crystal	space group	case	theory	remark	result
Hf₂SiN₄	Pnma, orthorhombic	-	DFT-r2SCAN	-	energy of formation -1.5 eV/atom
NdCuO3	Pnma	-	r2SCAN+U	-	density 6.92 g/cm³; energy above competing phases 50 meV/atom
CoSc₂VN₄	P2₁/c, monoclinic	-	DFT-r2SCAN	-	states at Fermi level 0.02 per eV per atom
CuTi₂MoO₆	P1̄, triclinic	-	r2SCAN+U	-	net moment 0.0 μB/atom
Sr₂ZnSeO₆	R3̄m, rhombohedral	-	DFT-r2SCAN	-	theoretical band gap 2.2 eV
WZn3As4	P-1	-	r2SCAN+rVV10	-	density 7.36 g/cm³; energy above competing phases 111 meV/atom; cohesive energy 3.27 eV/atom; states at Fermi level 0.20 per eV per atom
Mo2CoNiPt3	I4mm	-	DFT-r2SCAN	the magnetic order is undecided	largest atomic moment 2.16 μB; magnetisation 0.38 T; size of the spin polarisation at Fermi level 30 %; lead of parallel spins over the best other order 1 meV per magnetic atom
CrTa₃N₆	P1̄, triclinic	-	DFT-r2SCAN	-	largest atomic moment 2.26 μB; magnetisation 0.00 T; lead of parallel spins over the best other order -171.9 meV per magnetic atom
NaFeSe₂	P3m1, trigonal	-	DFT-r2SCAN	-	bulk modulus 34 GPa
CaBr₂F₈	P4/mcc, tetragonal	-	r2SCAN+rVV10	-	volume 17 Å³/atom
NbV₂O₆	Pc, monoclinic	-	r2SCAN+U	-	largest atomic moment 1.41 μB; magnetisation 0.36 T; lead of parallel spins over the best other order 5 meV per magnetic atom
Be₆P₃N	P1, triclinic	-	DFT-r2SCAN	-	density 2.10 g/cm³; energy above competing phases 94 meV/atom; cohesive energy 4.23 eV/atom
Cu₃O₂	I4₁/amd, tetragonal	-	r2SCAN+U	-	bulk modulus 131 GPa
Y₃Zr₂N₄	P3̄m1, trigonal	(0001) surface plane	r2SCAN+rVV10	-	work function 3.6 eV
Bi₃GaTe₆	P31m, trigonal	-	r2SCAN+rVV10	-	volume 34 Å³/atom
Fe₃CoB₃	Cmcm, orthorhombic	-	DFT-r2SCAN	-	volume 9 Å³/atom